First-principles data

With r²SCAN, we obtain for a Ga atom (bonded to 5 O at 1.88 to 2.00 Å) in amorphous In-Ga-O with In:Ga = 1:5 (undefected host, quenched structure no. 7) (remark: such values missed their lab check; a learned potential made the glass) a nuclear quadrupole coupling constant C_Q of ⁷¹Ga of 3.9 MHz and a quadrupolar asymmetry parameter η_Q of 0.60.

Calculations on the etch step SF4(g) → F (on 1 Hf) + F (on 2 Hf) + SF2 (on 1 O), with the surface's Hf-O parted (SF4 breaking its S-F bond) on clean (001) facet of m-HfO2 (1.06 nm² surface cell) with rev-vdW-DF2//r2SCAN+rVV10 (remark: not checked against measurements; the surface is metastable, as it has a lower form) yield a reaction energy from the separated reactants to the product of -4.42 eV.

Calculations on an O atom (bonded to 2 Ga and 2 Zn; 3.41 Å from the defect) at an O vacancy holding one H (charge -1; as H on metal; the missing O was bonded to 2 Ga and 1 Zn; nearest metals Ga at 1.2 Å, Ga at 1.7 Å, Zn at 2.7 Å, Ga at 3.5 Å and Zn at 3.6 Å) in amorphous Ga-Zn-O with Ga:Zn = 1:1 with r²SCAN (remark: not checked against measurements; a learned potential made the glass; metals trap two of the electrons; without the cell's charged background, about 0.2 eV higher per unit of positive charge; with the core hole its sign may differ) yield an O 1s binding energy shift in the initial-state approximation, relative to the O mean in the pristine film of 0.36 eV and an initial-state O 1s core-level binding energy shift relative to the same atom in the defect-free structure of 0.00 eV.

With r2SCAN ΔSCF on r2SCAN+rVV10 geometries, we obtain for a Si atom (bonded to 3 H and N, and to Ru of the surface) of intact adsorbed SiH3(NEt2) on Ru(0001), with a quarter layer of O in hcp hollows (2×2) (coverage 0.99 per nm²) (remark: its lab check passed, but had no case like this; at best metastable, as a reacted form is lower) an E_B(Si 2p3/2) (E_F = 0, calibrated to one experimental line) of 100.50 eV.

Calculations on the gas-phase protolytic release of EtCpH from (EtCp)Rh(CO)2 by CH3CH2OH, leaving Rh(CH3CH2O)(CO)2 (EtCpH: 1-ethylcyclopentadiene) with ωB97X-D3(BJ) yield a length of the reacting Rh–C bond in the first reactant of 2.22 angstrom, a Rh–C Mayer bond order in the first reactant (reacting bond) of 1.67, a Hirshfeld charge of Rh in the first reactant of 0.21 e, a length of the hydrogen–oxygen bond that reacts in the second reactant of 0.96 angstrom and a BO_Mayer(H–O) of the reacting bond in reactant 2 of 0.98.

With RPBE, we obtain for a periodically ordered alloy containing 1 Ta_W per 16 W lattice sites in W (Im-3m, No. 229) (W15Ta (Pm-3m), neutral cell, [100] uniaxial tension with lateral and shear stresses relaxed) (remark: not checked against measurements; earlier instabilities weren't tested; too small to tell from the k-mesh's error) an ideal tensile strength change (σ_alloy − σ_host)/σ_host of 1.3 %.

Calculations on Mo(Ga) in GaAs (charge state -1) with r²SCAN yield a mean Bader charge on 4 As atoms at 2.4 Å from the defect centre of -0.66 e and a mean Bader charge on 11 Ga atoms at 4.0 Å from the defect centre of 0.64 e.

Calculations on the reaction Co(acac)2* → Co(CH3C(O)CHC(CH2)O)(acac)* + H* on Si-terminated CoSi2(111) precovered with 5.4 Cl per nm² (1.49 nm² cell, acac: acetylacetonate) with r2SCAN+rVV10//rev-vdW-DF2 (remark: the same calculation in rev-vdW-DF2 missed its lab check on clean surfaces' barriers; may be bound too weakly, as this method favours another spin; it binds differently on the clean surface) yield a change in apparent activation energy relative to the clean surface, both measured from the gas phase of 0.16 eV.

With rev-vdW-DF2, we obtain for the band of the Si-O stretch of OH bonded to Si (mixed with the bend of OH bonded to Si; motion of the slab's own bonds; 6 modes per cell) at the reacting site before the step O-H* + SiMe2(NMe2)2 → O-SiMe(NMe2)2* + CH4 on α-cristobalite SiO2(101) with 4.9 single silanols per nm² (1.6 nm² cell) an average length of the bonds undergoing the stretching vibration of 1.645 angstrom.

With r2SCAN on HSE06 geometries, we obtain for Re(Mg) in MgO (q = +1, S = 1, ~D_4h symmetry) a total spin-up minus spin-down population of the Mg atoms of 0.03 electrons, a total spin-up minus spin-down population of the O atoms of 0.46 electrons and a total spin-up minus spin-down population of the Re atoms of 1.51 electrons.

With r2SCAN+rVV10, we obtain for the band of the symmetric Si-Cl stretch of Cl bonded to Si (mixed with the Si-Si stretch of Si bonded to three Cl and Si; the highest in wavenumber of 3 such; one mode per cell) at the reacting site after the step O-H* + Si2Cl6 → O-Si(SiCl3)Cl2* + HCl (SiCl3 = trichlorosilyl) on a-InGaZnO4 surface at a coverage of 6.9 OH/nm² (cell area 1.2 nm²) (remark: such values missed their lab check in r2SCAN+rVV10; one small patch, and a learned potential made the glass; the product may have lower forms) a harmonic vibrational wavenumber ν̃ of 610 cm⁻¹ and a harmonic frequency with H replaced by D of 610 cm⁻¹.

With r²SCAN, we obtain for an O atom (bonded to 3 Ga; 3.09 Å from the defect) at an O vacancy holding one H (charge +1; as H on metal; the missing O was bonded to 3 Ga; nearest metals Ga at 1.7 Å, Ga at 2.0 Å, Ga at 2.3 Å, Ga at 3.3 Å and In at 3.5 Å) in amorphous In-Ga-O with In:Ga = 1:1 (remark: not checked against measurements; a learned potential made the glass; without the cell's charged background, about 0.2 eV higher per unit of positive charge; with the core hole its sign may differ) an O 1s binding energy shift in the initial-state approximation, relative to the O mean in the pristine film of -0.12 eV and an initial-state O 1s core-level binding energy shift relative to the same atom in the defect-free structure of 0.13 eV.

Calculations on the aqueous-phase reaction of Si(OH)3-OH with F⁻ that breaks the Si–O bond (4 added explicit waters, c(etchant) = 1 mol/L, along the associative path) with PBE0-D3(BJ)/SMD//B3LYP-D4 (remark: this method missed its lab check) yield a Gibbs free energy of activation ΔG‡ at 25 °C for the greatest climb from the reactants or any previously reached minimum of 70.2 kJ/mol and a log10 of the per-bond transition state theory rate in s⁻¹ at 25 °C in 1 M etchant of 0.5.

Calculations on the reaction Hf(NH2)* + F* + NH3(g) → Hf(NH2)2* + HF(g) at a top Hf atom (originally bonded to 6 F; already out on the surface, 6.3 Å from its lattice site) on fluorinated monoclinic HfO2(-111), with 18.3 F per nm² (in a rebuilt form of the surface, 1.31 nm² cell) with rev-vdW-DF2//r2SCAN+rVV10 (remark: not checked against measurements; the surface has many rebuilt forms, and lower ones may exist; the surface is metastable, as it has a lower form) yield an energy change on ligand uptake of 0.94 eV.

With HSE, we obtain for Cl on O's site next to Y on Zr's site in monoclinic ZrO2 (P21/c) (charge +1, spin 1/2, on the O site with 3 Zr at a mean 2.09 Å, about C1 symmetry, nucleus: O with 3 Zr at 2.21 to 2.30 Å and 1 Cl at 2.37 Å, with the most spin) (remark: this charge is never the stable one) an a_iso(¹⁷O) of -49.9 MHz, an electron–nuclear dipolar coupling constant T for ¹⁷O (A∥ = A_iso + 2T) of -118 MHz, a ¹⁷O quadrupole coupling constant of -13.0 MHz, an electric field gradient asymmetry parameter of 0.18, a site spin magnetisation (Voronoi-cell integration) of 0.769 electrons and an integrated s spin density inside the atomic PAW sphere of 0.012 electrons.

Calculations on the reaction Cu(CH3CH(CH2)CH3)* → Cu(CH3C(CH2)CH3)* + H* on Al/Cu-terminated η2-CuAl(001) (axes b < c < a) with harmonic transition-state theory on RPBE//rev-vdW-DF2 (remark: the barrier may be too low, as DFT didn't follow the whole path) yield a log10 of the forward rate constant in s⁻¹ at 200 °C of 5.5, a log10 of the forward rate constant in s⁻¹ at 300 °C of 6.9, a log10 of the forward rate constant in s⁻¹ at 400 °C of 7.8 and a log10 of the reverse reaction rate per site in s⁻¹ at unit coverages and 300 °C of 8.7.